Computed values

Formula	Symmetry	System	Theory	Remark	Result
amorphous InGaO_x (In/Ga = 3/1)	-	In atom (neighbours O at 2.07, 2.10, 2.13, 2.22 and 2.23 Å; nearest metal Ga at 2.89 Å; 2.35 Å from the defect) at an O vacancy (charge +1; the missing O was bonded to 2 In and 1 Ga; nearest metals Ga at 1.7 Å, In at 2.3 Å, In at 2.4 Å, In at 3.1 Å and Ga at 3.5 Å)	r²SCAN	a learned potential made the glass; this form is never the stable one in HSE06	atomic s spin population ρ_s in the PAW sphere 0.004 electrons; atomic p spin population (PAW sphere) 0.007 electrons; spin-up minus spin-down d occupation in the atom's PAW sphere 0.006 electrons
Ir	Fm-3m	gallium atoms randomly occupying iridium lattice sites, 12.0 defects per 100 lattice sites	GGA-PBEsol	-	mass density 20.9 g/cm^3; volume change relative to the perfect crystal with the same number of lattice sites (uncertainty at least 0.5 percentage points) 0.1 %
Ta(CH3)3Cl2(ads) → Ta(CH3)2Cl2(ads) + CH3(ads) on Al3Ta(110) (Al termination, Ta precoverage 17.9 nm⁻²)	-	in-plane cell area 1.4 nm²	harmonic transition-state theory on r²SCAN+rVV10//rev-vdW-DF2	the same calculation in rev-vdW-DF2 missed its lab check on clean surfaces' barriers; it may split as it lands; may be too fast, as any rise to the separated fragments isn't counted; DFT didn't follow the whole path; further bonds break past the saddle	log10(k_1/s⁻¹), forward step, T = 200 °C 9.2; log10(k_1/s⁻¹), forward step, T = 300 °C 9.8; log10(k_1/s⁻¹), forward step, T = 400 °C 10.2
amorphous InGaO_x (In/Ga = 1/5)	-	O atom (bonded to 1 In and 2 Ga; 2.94 Å from the defect) at an O vacancy holding one H (charge -1; as H on metal; the missing O was bonded to 1 In and 2 Ga; nearest metals Ga at 1.3 Å, Ga at 1.8 Å, In at 2.4 Å, Ga at 3.1 Å and Ga at 3.6 Å)	r²SCAN	such values missed their lab check; a learned potential made the glass; the structure isn't a minimum in HSE06; it may ionize in a larger cell; metals trap two of the electrons, and in HSE06 such forms are almost never as stable as charge +1	¹⁷O quadrupole coupling constant (C_Q) 5.01 MHz; quadrupole asymmetry parameter η 0.43
alpha-quartz GeO2	-	gold in an interstitial position	r²SCAN with HSE06 band edges	a lower state may be missing	ZPL energy for hole capture by the -1 charge state 4.02 eV; relaxation energy E_rel (hole capture, initial charge -1) 1.21 eV; photoluminescence linewidth at 300 K for recombination of a valence-band hole with the defect in charge state -1 0.66 eV
amorphous oxide with a metal composition of In:Ga:Zn = 1:2:1	-	O atom (bonded to 2 Ga and 2 Zn at 1.84 to 2.09 Å), quenched sample no. 5, free of defects	LAK on r²SCAN geometries	such values missed their lab check; a learned potential made the glass	¹⁷O quadrupole coupling constant (C_Q) -2.51 MHz
As occupying Si sites at the (211) twin boundary of C11b WSi2	-	solute swapped for a Si atom 3.4 Å from the plane of the boundary, one per 0.85 nm² of boundary area	r²SCAN	not checked against measurements	solute binding energy relative to a substitutional site in bulk WSi2, negative if bound -0.03 eV
single-layer PtSe2 stacked on polar single-layer CuBiP2Se6	-	polar layer strained into a √3×√3 on 1×1 coincidence cell at 30° rotation, with both its copper side and its dipole facing PtSe2	HSE06 on r²SCAN+rVV10 geometries	not checked against measurements	calculated VBM–CBM gap 1.7 eV
B2H6 on bare wurtzite-structured ZnO(10-10)	-	coverage 0.75 per nm², reacted: 1 of its B on 1 O, 1 of its H on 1 Zn, 1 of its B on 1 Zn, rearranged, and in the adsorbate 1 B-H bond opened	r²SCAN+rVV10	not checked against measurements; other products may be lower	adsorption energy of the reacted state relative to the gas-phase molecule (negative if exothermic) -1.77 eV
interstitial H near the interface of Hf0.5Zr0.5O2/SiO2 on Si(001)	-	3.1 Å into the amorphous Hf0.5Zr0.5O2 from interface 2, the first interface of SiO2 with Hf0.5Zr0.5O2, bonded to 1 O at charge +1, bonded to 2 Hf + 1 Zr at charge -1, Fermi level at the VBM of Si, against H2 molecules	r²SCAN	one site in one model; the H stays a proton, with its electrons on the stack's own atoms; not checked against measurements	formation energy (q = 0) 0.86 eV
low quartz (O2Si)	-	substitutional aluminum on the silicon site adjacent to substitutional zirconium on the silicon site, lowest-energy configuration for each charge state	HSE06	the supercell may bias an open shell's anisotropy; not checked against measurements	slope of the defect formation energy versus biaxial strain in the (001) plane (tensile positive) for charge state 0 -115 meV/%; lowest slope of formation energy vs. tensile strain among defect orientations, uniaxial stress along [100], charge 0 -86 meV/%; maximum ∂E_form/∂ε over orientations, uniaxial tension along [100] with lateral relaxation, charge state 0 -13 meV/%
4H-CSi	-	substitutional chlorine on the carbon site adjacent to substitutional phosphorus on the carbon site, 4H polytype, charge 0, Cs symmetry, local vibrational mode: the 2nd highest of 3, in a phonon gap	HSE06 at r²SCAN's lattice	its lab check passed, but had no case like this	harmonic vibrational frequency 667 cm⁻¹